Crystal & Symmetry & Case & Functional & Remark & Result \\
\hline
Mo$_2$NbW & F$\bar{4}$3m & Ti$_{\mathrm{W}}$, 1 in 8 & r2SCAN & - & density of states within about 0.4 eV of the Fermi level 0.530 states/eV per atom \\
SrCo2Al9 & P6/mmm & Fe substituting for Co, 1 in 4 & PBEsol & - & density of states within about 0.4 eV of the Fermi level 0.272 states/eV per atom \\
Pd$_8$Sb$_2$Sn & C2/m & - & PBEsol & - & density of states within about 0.4 eV of the Fermi level 0.408 states/eV per atom; shear modulus (Hill average) 36.99 GPa; Young's modulus (Hill average) 102.9 GPa; Poisson's ratio (Hill average) 0.391; longitudinal speed of sound in a polycrystal 4.286 km/s; transverse speed of sound in a polycrystal 1.815 km/s \\
As$_2$PY$_3$ & Immm & - & HSE06 & - & density of states within about 0.4 eV of the Fermi level 0.064 states/eV per atom \\
HfN$_5$Ti$_3$V & R3m & Fe$_{\mathrm{V}}$, 1 in 4 & PBEsol & doubtful: two programs disagree under PBEsol & density of states within about 0.4 eV of the Fermi level 0.430 states/eV per atom; net spin moment of the cell 3.943 μB; largest spin moment on one atom 2.901 μB \\
AlCoY$_2$ & P4/mmm & - & HSE06 & - & density of states within about 0.4 eV of the Fermi level 0.402 states/eV per atom; spin polarisation near the Fermi level 17.80 %; largest spin moment on one atom 1.776 μB \\
C$_4$N$_4$TaZr$_7$ & Pm & Bi$_{\mathrm{Zr}}$ (site 3 of 7), 1 in 21 & r2SCAN & - & density of states within about 0.4 eV of the Fermi level 0.281 states/eV per atom \\
CrRu$_2$Sn & R$\bar{3}$m & - & r2SCAN & doubtful: the average over energy may be far from the value at the Fermi level itself, and can even change the other way & density of states within about 0.4 eV of the Fermi level 0.336 states/eV per atom \\
PdPtSe$_3$Te & Pc & - & PBEsol & - & density of states within about 0.4 eV of the Fermi level 0.317 states/eV per atom \\
CaMg$_8$Rh$_4$ & C2/m & - & r2SCAN & - & density of states within about 0.4 eV of the Fermi level 0.489 states/eV per atom \\
CuHf2Bi3 & P-4m2 & neutral Bi interstitial, 24-atom cell & r2SCAN & - & density of states within about 0.4 eV of the Fermi level 0.421 states/eV per atom \\
Te$_3$Tl$_5$ & I4/mcm & V$_{\mathrm{Tl}}^{×}$ (6-fold site), 32-atom cell & LDA & - & density of states within about 0.4 eV of the Fermi level 0.476 states/eV per atom \\
Ca3Pd2Ag & P4/mmm & neutral Ca vacancy (13-fold site), 24-atom cell & r2SCAN & - & density of states within about 0.4 eV of the Fermi level 0.358 states/eV per atom \\
BPtRh$_2$Y & P2/m & Hf$_{\mathrm{Y}}$, 1 in 6 & r2SCAN & - & density of states within about 0.4 eV of the Fermi level 0.309 states/eV per atom \\
rhombohedral double perovskite Ba$_2$IrLaO$_6$ & - & F$_{\mathrm{O}}$, 1 in 18 & HSE06 & - & density of states within about 0.4 eV of the Fermi level 0.017 states/eV per atom; net spin moment of the cell 5 μB; largest spin moment on one atom 1.041 μB \\
Ca$_2$Cu$_3$Ge & P6$_3$/mmc & Ga$_{\mathrm{Ge}}$, 1 in 6 & r2SCAN & - & density of states within about 0.4 eV of the Fermi level 0.381 states/eV per atom \\
Ba$_5$BiGe$_2$ & Fmmm & - & r2SCAN+SOC & - & density of states within about 0.4 eV of the Fermi level 0.433 states/eV per atom \\
FeMn$_2$Sn$_3$ & Cmmm & Al$_{\mathrm{Sn}}$ (site 1 of 2), 1 in 18 & LDA & - & density of states within about 0.4 eV of the Fermi level 0.665 states/eV per atom; spin polarisation near the Fermi level -29.32 %; net spin moment of the cell 37.5 μB; largest spin moment on one atom 2.388 μB \\
Fe12Ir2AlSn & P2/m & - & TM & - & density of states within about 0.4 eV of the Fermi level 0.728 states/eV per atom; spin polarisation near the Fermi level -27.70 %; largest spin moment on one atom 2.681 μB \\
MoN & P3m1 & Si$_{\mathrm{Mo}}$, 1 in 18 & SG4 & - & density of states within about 0.4 eV of the Fermi level 0.519 states/eV per atom \\
Ag$_4$Al$_7$Cu$_2$In & Cm & far pair & SOGGA11 & - & density of states within about 0.4 eV of the Fermi level 0.344 states/eV per atom \\
TiAu2 & I4/mmm & Mo substituting for Au, 1 in 18 & PBEsol & - & density of states within about 0.4 eV of the Fermi level 0.614 states/eV per atom; net spin moment of the cell 0.000 μB; largest spin moment on one atom 0.000 μB \\
Ti2MnF9 & P-3m1 & - & PBEsol & - & density of states within about 0.4 eV of the Fermi level 0.434 states/eV per atom; spin polarisation near the Fermi level 72.34 %; largest spin moment on one atom 4.292 μB \\
A15 SnV$_3$ & Pm$\bar{3}$n & Mo$_{\mathrm{V}}$, 8.33% Mo & AM05 & - & density of states within about 0.4 eV of the Fermi level 1.277 states/eV per atom \\